| Crystal | Symmetry | Method | Remark | Result |
|---|---|---|---|---|
| KSe3 | #5 | HSE06 + SOC | - | intrinsic S(600 K) along the σ_max axis -480 uV/K; intrinsic S(900 K) along the σ_max axis -390 uV/K; undoped Seebeck coefficient along the second-best conducting direction at 600 K -64 uV/K; undoped Seebeck coefficient along the second-best conducting direction at 900 K 320 uV/K; undoped Seebeck coefficient along the third-best conducting direction at 600 K 400 uV/K; undoped Seebeck coefficient along the third-best conducting direction at 900 K 42 uV/K |
| IrPTe | #61 | HSE06 + SOC | - | Seebeck coefficient S of the undoped material at 900 K -120 uV/K |
| Cu2ZnTiS4 | #121 | r2SCAN + SOC | The undoped crystal's own electrons and holes change the coefficient by 10 μV/K or more up to 10¹⁸ per cm³ at 600 K and up to 10¹⁹ at 900 K, and the second set's often at heavier doping and lower temperature too. Those values, of which some even have their sign reversed, hang on the gap, and on giving electrons and holes the same relaxation time. r2SCAN usually makes a gap too narrow. HSE06 gives these bands a gap of 1.64 eV | Seebeck coefficient S_a of the undoped material at 600 K -221 uV/K; Seebeck coefficient S_a of the undoped material at 900 K -170 uV/K; intrinsic Seebeck coefficient along the c axis at 600 K -46 uV/K; intrinsic Seebeck coefficient along the c axis at 900 K 5 uV/K |
| AgCuS | #62 | r2SCAN + SOC | The undoped crystal's own electrons and holes change the coefficient by 10 μV/K or more up to 10¹⁸ per cm³ at 600 K and up to 10¹⁹ at 900 K, and the second set's often at heavier doping and lower temperature too. Those values, of which some even have their sign reversed, hang on the gap, and on giving electrons and holes the same relaxation time. r2SCAN usually makes a gap too narrow. HSE06 gives these bands a gap of 1.23 eV | Seebeck coefficient S_a of the undoped material at 300 K -986 uV/K; Seebeck coefficient S_a of the undoped material at 600 K -687 uV/K; Seebeck coefficient S_a of the undoped material at 900 K -532 uV/K; thermoelectric power of the undoped crystal parallel to the b axis at 300 K 823 uV/K; thermoelectric power of the undoped crystal parallel to the b axis at 600 K 238 uV/K; thermoelectric power of the undoped crystal parallel to the b axis at 900 K 78 uV/K |
| BaTaS3 | #194 | r2SCAN + SOC | The undoped crystal's own electrons and holes change the coefficient by 10 μV/K or more up to 10²¹ per cm³ at 300 K, up to 10²¹ at 600 K and up to 10²¹ at 900 K, and the second set's often at heavier doping and lower temperature too. Those values, of which some even have their sign reversed, hang on the overlap, and on giving electrons and holes the same relaxation time. r2SCAN can close a real gap | Seebeck coefficient S of the undoped material at 300 K 0 uV/K; Seebeck coefficient S of the undoped material at 600 K 3 uV/K; Seebeck coefficient S of the undoped material at 900 K 4 uV/K |
| stannite CuZn2InS4 | I-42m | r2SCAN + SOC | The undoped crystal's own electrons and holes change the coefficient by 10 μV/K or more up to 10¹⁸ per cm³ at 900 K, and the second set's often at heavier doping and lower temperature too. Those values hang on the gap, and on giving electrons and holes the same relaxation time. r2SCAN usually makes a gap too narrow. HSE06 gives these bands a gap of 2.04 eV | Seebeck coefficient S of the undoped material at 900 K -496 uV/K |
| 1T-PtS2 | - | HSE06 + SOC | - | Seebeck coefficient S of the undoped material at 600 K -419 uV/K; Seebeck coefficient S of the undoped material at 900 K -271 uV/K |
| In2HfS3 | #11 | r2SCAN + SOC | The undoped crystal's own electrons and holes change the coefficient by 10 μV/K or more up to 10¹⁹ per cm³ at 300 K, up to 10²⁰ at 600 K and up to 10²⁰ at 900 K, and the second set's often at heavier doping and lower temperature too. Those values, of which some even have their sign reversed, hang on the gap, and on giving electrons and holes the same relaxation time. r2SCAN usually makes a gap too narrow. HSE06 gives these bands a gap of 0.11 eV | Seebeck coefficient S of the undoped material at 300 K -4 uV/K; Seebeck coefficient S of the undoped material at 600 K -23 uV/K; Seebeck coefficient S of the undoped material at 900 K -34 uV/K |